Simulation summary

bare rutile TiO2(110), surface Ti atom (bonded to 5 O, and to Cl of the adsorbate; 1.4 Å below the adsorbate-free surface's top heavy atom; one of 2 alike) beside the adsorbed product of the step MoO2Cl2 → MoO2Cl* + Cl*, coverage 0.87 per nm² | r2SCAN+rVV10 (remark: the product may have lower forms) | minimum Ti–O bond length: 1.84 Å | longest Ti–O bond length: 1.96 Å | Ti–Cl(ads) bond length: 2.60 Å